Calculations on an O atom (bonded to 4 Zn; to 1 Ga and 2 Zn without the defect; 3.58 Å from the defect) at an O vacancy (charge 0; the missing O was bonded to 2 Ga and 1 Zn; nearest metals Ga at 2.3 Å, Zn at 2.7 Å, Ga at 3.1 Å, Ga at 3.2 Å and Zn at 3.5 Å) in amorphous form of InGaZnO$_4$ with LAK on r2SCAN geometries (remark: such values missed their lab check; a learned potential made the glass; includes a lasting rearrangement of the glass) yield a ¹⁷O NMR quadrupolar coupling parameter C_Q of 3.67 MHz.